the gas-phase dissociation WF5(NHtBu)⁺ → WF4(NHtBu) + F⁺ by ωB97M-V//ωB97X-D3(BJ) (remark: not checked against measurements; the ion is at best metastable) → fragmentation energy at 0 K 12.35 eV
one hydrogen atom on suspended graphene containing a single carbon vacancy by HSE06-D3(BJ) on r2SCAN+rVV10 geometries (remark: barely checked against measurements) → binding energy at the most stable site (relative to the free atom, positive if bound) 4.28 eV, energy relative to ½ H2 (at its deepest site) -2.02 eV, energy relative to an adatom on the pristine sheet (at its deepest site) -3.51 eV
gaseous MnBr(CO)2, name: bromodicarbonylmanganese by B2GP-PLYP-D3(BJ)//ωB97X-D3(BJ) (remark: not checked against measurements; spin-contaminated; a ground state's spin is unsure) → EA_ad 1.58 eV
otherwise H-covered Si(001)-2×1 at ε∥ = +1.5%, reaction Cl* + H* → HCl(g) (recombinative desorption) with one atom from each of two neighbouring top atoms that aren't dimerised (SiH-Cl and SiH-H), 2.44 nm² surface cell by ωB97M-V//r2SCAN+rVV10 with a CCSD(T) cluster correction (remark: not checked against measurements) → reaction energy including product desorption 0.98 eV, ΔE_rxn (adsorbed products, before desorption) 0.83 eV, energy needed to release the adsorbed product into the gas phase 0.15 eV
polar orthorhombic (Pca21) HfO₂ with Ti on 6.25% of the cation sites, polar-phase (001) in-plane lattice, ε∥ = -1%, this phase in its lowest-energy epitaxial orientation, single quasirandom Hf₃₀Ti₂O₆₄ supercell by LDA (remark: not checked against measurements) → calculated Eg (counting any defect levels) 3.04 eV
bare Ru(0001), reaction C3H7ClSi* → C3H7* + ClSi* at a full inhibitor layer of trichloro(propyl)silane (bound by Si(nPr)Cl3 → SiC3H7Cl* + 2 Cl*; 1.3 per nm²), 1.57 nm² cell by RPBE//r2SCAN+rVV10 (remark: r2SCAN+rVV10 missed its lab check on layers' densities and losses; the products may lie far above their lowest places) → reaction energy before product desorption 0.32 eV
gaseous MoSF2, name: difluorosulfidomolybdenum by B2GP-PLYP-D3(BJ)//ωB97X-D3(BJ) (remark: the singlet is spin-contaminated, so the true gap may differ much; spin-contaminated) → ΔE(triplet → singlet) excluding zero-point energy 0.05 eV
α-quartz SiO2 (space group P3221), vanadium (V, which isn't a vacancy) on Si's site, charge +1, atom: O with 1 Si at 1.68 Å and 1 V at 1.70 Å, 1.7 Å from the defect by r2SCAN ΔSCF (remark: such values missed their lab check) → O 1s core-level shift relative to the perfect crystal 0.99 eV, initial-state O 1s binding-energy shift with respect to the pristine crystal 2.26 eV, core-hole screening component of the oxygen 1s XPS chemical shift vs. the defect-free crystal -1.27 eV
w-AlN, carbon substitutional on nitrogen (C_N), charge +1, spin 1, about C1 symmetry, nucleus: C with 4 Al at 1.97 to 2.15 Å, part of the defect and with the most spin by DD-PBE0 on HSE06 geometries → ¹³C Fermi contact term a 14.8 MHz, ¹³C anisotropic hyperfine parameter b (A∥ = a + 2b) -29.2 MHz, local spin population from Voronoi analysis 1.239 electrons
the reaction cyclo[CCHCHCHCH]* → cyclo[CCCHCHCH]* + H* on Mo/Si-terminated tetragonal MoSi2(110) by rev-vdW-DF2 (remark: this method missed its lab check) → activation barrier relative to the adsorbed reactant 0.56 eV
clean W(110), reaction Mo(CO)6 → Mo(CO)5* + CO* at a full inhibitor layer of trimethylamine (bound by NMe3 → C3H8N* + ½ H2; 3.4 per nm²), less one molecule per cell,, 1.48 nm² slab cell, gas phase at 10 Pa by transition-state theory on r2SCAN+rVV10 (remark: not checked against measurements; an upper limit; the inhibitors move aside, over an unknown barrier; with estimated vibrations) → log10 of net reaction events per site per second at 150 °C, disregarding competing reactions 4.2, log10 of net reaction events per site per second at 250 °C, disregarding competing reactions 4.2, log10 of net reaction events per site per second at 350 °C, disregarding competing reactions 4.1
a parallel bilayer of WSe2 in AbA BcB stacking, at +1% biaxial strain, sites lettered from the bottom, anions in capitals by LDA (remark: not checked against measurements) → van der Waals gap (distance between facing atomic planes) 3.055 Å, potential step (top vacuum minus bottom vacuum) -72.3 mV, interlayer shear mode of rigid layers 16.8 cm^-1, LB mode frequency (rigid-layer approximation) 26.1 cm^-1, energy spacing between the highest and second-highest valence bands at K 84 meV, difference in mean electrostatic potential at the atomic sites (upper layer minus lower) -69.7 mV
tetragonal perovskite BaTiO₃, nickel substitutional on barium (Ni_Ba) by r2SCAN with HSE06 band edges (remark: the perfect host is probably unstable at 0 K; such peaks were too low in GaN; this method missed its lab check on levels) → vertical emission energy for radiative electron capture by the +1 state 0.89 eV
the reaction MoO(PhEt)* → Mo(PhEt)* + O* on Mo(321), PhEt: ethylbenzene by rev-vdW-DF2 (remark: this method puts whole depositions too far uphill) → reaction energy for separately adsorbed reactants and products 0.08 eV
gas-phase reaction [Zn(NMe2)2]2 → 2 Zn(NMe2)2 by PBE0-D3(BJ) (remark: not checked against measurements) → dissociation enthalpy (T = 298 K) 152.0 kJ/mol, ΔS(298 K, 1 bar) for the reaction 190 J/(mol K)
tetragonal Ti-Pt compound TiPt₈ (space group I4/mmm, #139), grain-boundary-free, perfectly rough surfaces (p = 0), orientationally averaged by r2SCAN + spin-orbit coupling + a Boltzmann size-effect model (remark: not checked against measurements; its bulk resistivity comes from a calculation that missed its lab check) → film resistivity ρ at t = 5 nm, T = 295 K 27.8 micro-ohm cm, film resistivity ρ at t = 10 nm, T = 295 K 23.1 micro-ohm cm, film resistivity ρ at t = 20 nm, T = 295 K 20.7 micro-ohm cm, film resistivity ρ at t = 50 nm, T = 295 K 19.3 micro-ohm cm